a single Cu adatom on Cu(111) with Mn in a quarter of its top layer was studied in PBEsol (remark: the same calculation in r2SCAN+rVV10 missed its lab check on metal adatoms; the added element's arrangement is assumed), where its ΔE$_{ads}$ from the free atom (negative = exothermic) equals -3.262 eV.